Computed values

rev-vdW-DF2 predicts that Co(iPr-amd)2 adsorbed on Si-terminated CoSi2(111) precovered with 6.1 Co per nm² (1.49 nm² cell, iPr-amd: N,N'-diisopropylacetamidinate) (remark: the program warned about an electronic state) has a nearest-neighbour Co_ads–Si_surf distance of 2.24 Å, a shortest bond from adsorbate Co to surface Co of 2.38 Å, a nearest-neighbour N_ads–Co_surf distance of 1.94 Å, a nearest-neighbour N_ads–Si_surf distance of 1.94 Å, a largest C-C bond length inside the adsorbate of 1.54 Å and a length of the longest C-N bond within the adsorbed species of 1.51 Å.